Computed values

r²SCAN predicts that Mn substituting for Si at the (211) twin boundary in C11b MoSi2 (substituting for Si 3.4 Å from the boundary plane, one solute atom per 0.85 nm²) (remark: not checked against measurements) has a segregation energy relative to a substitutional site in bulk MoSi2 (negative = favorable segregation) of 0.03 eV.
GGA-PBEsol predicts that S substituting for Si at the coincidence interface of tetragonal MoSi2(110) with N-terminated WC-type TaN(0001) (one solute atom per 0.71 nm², matched at 4:9 surface cells, rotated by 0.1°, TaN strained by 2.8% and 2.5%) (remark: not checked against measurements; an idealized interface, with no sites tried inside the TaN) has a lowest segregation energy, referenced to a substitutional site in bulk MoSi2 (negative values favour segregation) of -1.25 eV.
r²SCAN gives Cu substituting for Mo at the coincidence interface of tetragonal MoSi2(110) with N-terminated wurtzite AlN(000-1) (substituting on the most open Mo site, one solute atom per 0.71 nm², matched at 4:9 surface cells, rotated by 0.1°, AlN strained by -2.8% and -3.1%) (remark: not checked against measurements; an idealized interface, with no sites tried inside the AlN) a segregation energy relative to a substitutional site in bulk MoSi2 (negative = favorable segregation) of -1.86 eV.
r²SCAN predicts that an Sb atom replacing Si at the coincident-lattice interface between tetragonal MoSi2(110) and the (001) face of TiN (substituting for Si 1.4 Å from the interface plane, one solute atom per 1.06 nm², matched at 6:12 surface cells, rotated by 1.7°, TiN strained by 2.7% and -3.8%) (remark: not checked against measurements; an idealized interface, with no sites tried inside the TiN) has a segregation energy relative to a substitutional site in bulk MoSi2 (negative = favorable segregation) of -0.51 eV.